NdScSi in I4/mmm, tetragonal | r2SCAN | shortest Sc–Si distance: 2.89 Å | shortest Nd–Si distance: 3.17 Å
BaIr4Sn6 in I-42m, tetragonal | r2SCAN | shortest Ir–Sn distance: 2.61 Å | shortest Ba–Ir distance: 3.36 Å
Co5CuGe3 in P6_3/mcm, hexagonal | r2SCAN | shortest Co–Ge distance: 2.32 Å | d_NN(Co–Co): 2.46 Å | d_NN(Cu–Cu): 2.46 Å
O9P3TlZn in Pbcm, orthorhombic | r2SCAN | shortest P–O distance: 1.49 Å | shortest Zn–O distance: 2.03 Å | shortest Tl–O distance: 2.78 Å
CeCsF5 in Immm, orthorhombic | r2SCAN | shortest Ce–F distance: 2.10 Å | shortest Cs–F distance: 2.95 Å
PdC10N2H10Cl2 in P-1, triclinic | r2SCAN+rVV10 | shortest H–C distance: 1.08 Å | shortest N–C distance: 1.34 Å | shortest N–Pd distance: 2.02 Å | shortest Pd–Cl distance: 2.32 Å
CaGa2LaPd5 in P4/mmm, tetragonal | r2SCAN | shortest Pd–Ga distance: 2.48 Å | shortest La–Pd distance: 3.00 Å | shortest Ca–Ga distance: 3.26 Å
AgLa2S4Tl in Cmcm, orthorhombic | r2SCAN+rVV10 | shortest Ag–S distance: 2.52 Å | shortest La–S distance: 2.87 Å | shortest Tl–S distance: 3.16 Å
NaAl(CO3)(OH)2 in Imma, orthorhombic | r2SCAN | shortest H–O distance: 0.98 Å | shortest C–O distance: 1.26 Å | shortest Al–O distance: 1.88 Å | shortest Na–O distance: 2.38 Å
Ni12Ga3As in P4/mmm | r2SCAN | shortest Ni–Ga distance: 2.49 Å | shortest Ni–As distance: 2.50 Å | d_NN(Ni–Ni): 2.50 Å
Bi5Ca2Sn in Imm2, orthorhombic | r2SCAN+rVV10 | d_NN(Bi–Bi): 3.33 Å | shortest Sn–Bi distance: 3.34 Å | shortest Ca–Bi distance: 3.42 Å
HoRb3S6Tm2 in C2/m, monoclinic | r2SCAN+rVV10 | shortest Tm–S distance: 2.72 Å | shortest Ho–S distance: 2.74 Å | shortest Rb–S distance: 3.28 Å